DFT results

Compound & Case & Method & Remark & Result \\
\hline
free-standing Hf$_{0.5}$Zr$_{0.5}$O$_2$ slab (parent phase: monoclinic P21/c, orientation: (110), cation layers: 10) & clean surfaces, Hf and Zr occupying alternate lattice planes & r²SCAN+rVV10 & not checked against measurements & mean cation Bader charge Q$_B$ in cation layer 7 from the higher-vacuum-level side 2.66 e; mean cation Bader charge Q$_B$ in cation layer 8 from the higher-vacuum-level side 2.66 e; mean cation Bader charge Q$_B$ in cation layer 9 from the higher-vacuum-level side 2.64 e; mean cation Bader charge Q$_B$ in cation layer 10 from the higher-vacuum-level side 2.58 e \\
vacuum-separated ZrO$_2$ (011) slab containing 8 cation planes and constructed from the non-centrosymmetric orthorhombic structure (space group Pca2_1) & polar axis [001], F-substituted surfaces, 2 O per 38 Å² on each face exchanged for 2 F apiece & r²SCAN+rVV10 & not checked against measurements; it may have no barrier to the lower form; only metastable & average Bader charge on the cations of cation plane 7, counting from the surface with positive polarization charge 2.70 e; average Bader charge on the cations of cation plane 8, counting from the surface with positive polarization charge 2.72 e \\
vacuum-separated HfO$_2$ (011) slab containing 8 cation planes and constructed from the non-centrosymmetric orthorhombic structure (space group Pca2_1) & c as the polar axis, uptake of 1 H$_2$O per surface plus transfer of 1 H⁺ from the positive to the negative surface, cell area 37 Å² & r²SCAN+rVV10 & not checked against measurements & average Bader charge on the cations of cation plane 7, counting from the surface with positive polarization charge 2.67 e; average Bader charge on the cations of cation plane 8, counting from the surface with positive polarization charge 2.63 e \\